## amorphous SiO2 with 4.1 OH per nm², band of the rock of CH3 bonded to Si (mixed with the symmetric Si-O stretch of O bonded to two Si; the highest in wavenumber of 3 such; 2 modes per cell) at the reacting site after the step O-H* + O-SiMe2(NMe2)* → (O)2SiMe2* + HNMe2 (earlier: SiMe2(NMe2)2 binds at O-H and loses NMe2 as HNMe2), 1.5 nm² cell
r2SCAN+rVV10 results
remark: one small patch, and a learned potential made the glass; the product may have lower forms
participation of the named motion in the band: 52 %